r2SCAN gives the (11-21) surface of TiCrAs (P-62m) a surface energy of 1.35 J/m2.
PBEsol predicts that a (0 2 3) slab of Fe₁₃Ge₂ (P1̄) has a surface energy of 2.50 J/m2.
r2SCAN predicts that a (1 0 0) slab of Li₂BiS₃ (P1̄) has a surface energy of 0.27 J/m2.
r2SCAN gives a (011̄5) slab of Fe₆Ga (R3̄m) a surface energy of 2.23 J/m2.
r²SCAN+rVV10 predicts that a (112̄0) slab of TeSe (P3₁21) has a surface energy of 0.25 J/m2.
r2SCAN gives a (1 3 1̄) slab of MnAl₅ (C2/m) a surface energy of 0.93 J/m2.
r²SCAN+U predicts that a (0 1 3) slab of inverse spinel NiFe₂O₄ (Imma) (remark: may be polar) has a surface energy of 1.68 J/m2.
r²SCAN+rVV10 predicts that a (0 1 0) slab of AgInTeSe (Cc) has a surface energy of 0.40 J/m2.